Computed values

two-atom system of uncharged In and Tl in free space, head-on approach along the lowest potential curve found, at the stated c.m. energy by scalar-relativistic PBE0 (remark: not checked against measurements) -> classical turning point at 300 eV 1.027 Å, classical turning point at 1000 eV 0.768 Å, classical turning point at 3000 eV 0.565 Å
an isolated pair of neutral Pt and Au atoms, lowest electronic state found, head-on collision, by centre-of-mass energy by scalar-relativistic Hartree-Fock (remark: not checked against measurements) -> classical turning point at 300 eV 1.031 Å, classical turning point at 1000 eV 0.788 Å, classical turning point at 3000 eV 0.594 Å
an isolated pair of neutral N and Cl atoms, lowest electronic state found, head-on collision, by centre-of-mass energy by scalar-relativistic ωB97M-V (remark: not checked against measurements) -> classical turning point at 1 eV 1.240 Å, classical turning point at 3 eV 1.187 Å, classical turning point at 10 eV 1.077 Å, classical turning point at 30 eV 0.930 Å, classical turning point at 100 eV 0.736 Å, classical turning point at 300 eV 0.520 Å
two-atom system of uncharged B and Tc in free space, head-on approach along the lowest potential curve found, at the stated c.m. energy by scalar-relativistic r2SCAN (remark: not checked against measurements; r2SCAN's free Tc atom has a configuration that isn't the lowest in CCSD(T)) -> classical turning point at 1 eV 1.328 Å, classical turning point at 3 eV 1.277 Å, classical turning point at 10 eV 1.164 Å, classical turning point at 30 eV 1.003 Å, classical turning point at 100 eV 0.784 Å
two-atom system of uncharged Si and Lu in free space, head-on approach along the lowest potential curve found, at the stated c.m. energy by scalar-relativistic LDA (remark: not checked against measurements) -> classical turning point at 1 eV 1.821 Å, classical turning point at 3 eV 1.719 Å, classical turning point at 10 eV 1.523 Å, classical turning point at 30 eV 1.292 Å, classical turning point at 100 eV 1.029 Å, classical turning point at 300 eV 0.784 Å
two-atom system of uncharged Co and Zn in free space, head-on approach along the lowest potential curve found, at the stated c.m. energy by scalar-relativistic ωB97M-V (remark: not checked against measurements) -> classical turning point at 1 eV 1.965 Å, classical turning point at 3 eV 1.758 Å, classical turning point at 10 eV 1.495 Å, classical turning point at 30 eV 1.241 Å, classical turning point at 100 eV 0.977 Å, classical turning point at 300 eV 0.753 Å
two-atom system of uncharged Al and Ar in free space, head-on approach along the lowest potential curve found, at the stated c.m. energy by scalar-relativistic Hartree-Fock (remark: not checked against measurements) -> classical turning point at 1000 eV 0.4211 Å, classical turning point at 3000 eV 0.2548 Å
two-atom system of uncharged Zr and In in free space, head-on approach along the lowest potential curve found, at the stated c.m. energy by scalar-relativistic MP2 (remark: not checked against measurements) -> classical turning point at 1 eV 2.186 Å, classical turning point at 3 eV 2.053 Å, classical turning point at 30 eV 1.513 Å, classical turning point at 100 eV 1.198 Å
two-atom system of uncharged Si and Ru in free space, head-on approach along the lowest potential curve found, at the stated c.m. energy by scalar-relativistic ωB97M-V (remark: not checked against measurements) -> classical turning point at 1 eV 1.612 Å, classical turning point at 3 eV 1.550 Å, classical turning point at 10 eV 1.413 Å, classical turning point at 30 eV 1.229 Å, classical turning point at 100 eV 0.994 Å, classical turning point at 300 eV 0.762 Å
two-atom system of uncharged Br and Cd in free space, head-on approach along the lowest potential curve found, at the stated c.m. energy by scalar-relativistic LDA (remark: not checked against measurements) -> classical turning point at 1000 eV 0.660 Å, classical turning point at 3000 eV 0.4689 Å
two-atom system of uncharged Ti and Sr in free space, head-on approach along the lowest potential curve found, at the stated c.m. energy by scalar-relativistic r2SCAN (remark: not checked against measurements; r2SCAN's free Ti atom has a configuration that isn't the lowest in CCSD(T)) -> classical turning point at 1 eV 2.123 Å, classical turning point at 3 eV 1.905 Å, classical turning point at 10 eV 1.620 Å, classical turning point at 30 eV 1.353 Å, classical turning point at 100 eV 1.060 Å, classical turning point at 300 eV 0.813 Å
two-atom system of uncharged I and Ta in free space, head-on approach along the lowest potential curve found, at the stated c.m. energy by scalar-relativistic Hartree-Fock (remark: not checked against measurements) -> classical turning point at 1000 eV 0.749 Å, classical turning point at 3000 eV 0.551 Å
two-atom system of uncharged I and Cs in free space, head-on approach along the lowest potential curve found, at the stated c.m. energy by scalar-relativistic r2SCAN (remark: not checked against measurements) -> classical turning point at 1000 eV 0.753 Å, classical turning point at 3000 eV 0.539 Å
two-atom system of uncharged B and Ar in free space, head-on approach along the lowest potential curve found, at the stated c.m. energy by scalar-relativistic CCSD(T) (remark: not checked against measurements) -> classical turning point at 1000 eV 0.2955 Å, classical turning point at 3000 eV 0.1671 Å
two-atom system of uncharged Cl and Pt in free space, head-on approach along the lowest potential curve found, at the stated c.m. energy by scalar-relativistic ωB97M-V (remark: not checked against measurements; lacks spin-orbit coupling, which matters here) -> classical turning point at 1 eV 1.691 Å, classical turning point at 3 eV 1.630 Å, classical turning point at 10 eV 1.493 Å, classical turning point at 30 eV 1.304 Å, classical turning point at 100 eV 1.059 Å
two-atom system of uncharged S and Se in free space, head-on approach along the lowest potential curve found, at the stated c.m. energy by scalar-relativistic MP2 (remark: not checked against measurements) -> classical turning point at 1 eV 1.605 Å, classical turning point at 3 eV 1.550 Å, classical turning point at 10 eV 1.429 Å, classical turning point at 30 eV 1.250 Å, classical turning point at 100 eV 0.990 Å, classical turning point at 300 eV 0.734 Å
two-atom system of uncharged Ti and Re in free space, head-on approach along the lowest potential curve found, at the stated c.m. energy by scalar-relativistic r2SCAN (remark: not checked against measurements; r2SCAN's free Ti atom has a configuration that isn't the lowest in CCSD(T); lacks spin-orbit coupling, which matters here) -> classical turning point at 1 eV 1.568 Å, classical turning point at 3 eV 1.514 Å, classical turning point at 10 eV 1.404 Å, classical turning point at 30 eV 1.252 Å, classical turning point at 100 eV 1.042 Å
two-atom system of uncharged K and Bi in free space, head-on approach along the lowest potential curve found, at the stated c.m. energy by scalar-relativistic r2SCAN (remark: not checked against measurements) -> classical turning point at 300 eV 0.900 Å, classical turning point at 1000 eV 0.644 Å, classical turning point at 3000 eV 0.4507 Å
two-atom system of uncharged Mo and Ru in free space, head-on approach along the lowest potential curve found, at the stated c.m. energy by scalar-relativistic ωB97M-V (remark: not checked against measurements) -> classical turning point at 1000 eV 0.679 Å, classical turning point at 3000 eV 0.4812 Å
an isolated pair of neutral N and Ne atoms, lowest electronic state found, head-on collision, by centre-of-mass energy by scalar-relativistic CCSD(T) (remark: not checked against measurements) -> classical turning point at 1000 eV 0.2641 Å, classical turning point at 3000 eV 0.1447 Å
an isolated pair of neutral Be and Fe atoms, lowest electronic state found, head-on collision, by centre-of-mass energy by scalar-relativistic ωB97M-V (remark: not checked against measurements) -> classical turning point at 1000 eV 0.2885 Å, classical turning point at 3000 eV 0.1729 Å
two-atom system of uncharged Be and Br in free space, head-on approach along the lowest potential curve found, at the stated c.m. energy by scalar-relativistic LDA (remark: not checked against measurements) -> classical turning point at 1000 eV 0.3254 Å, classical turning point at 3000 eV 0.1928 Å
an isolated pair of neutral S and La atoms, lowest electronic state found, head-on collision, by centre-of-mass energy by scalar-relativistic LDA (remark: not checked against measurements) -> classical turning point at 1000 eV 0.579 Å, classical turning point at 3000 eV 0.3938 Å
two-atom system of uncharged Al and Hg in free space, head-on approach along the lowest potential curve found, at the stated c.m. energy by scalar-relativistic CCSD(T) (remark: not checked against measurements) -> classical turning point at 1 eV 2.133 Å, classical turning point at 3 eV 1.912 Å, classical turning point at 10 eV 1.625 Å, classical turning point at 30 eV 1.349 Å, classical turning point at 100 eV 1.062 Å, classical turning point at 300 eV 0.816 Å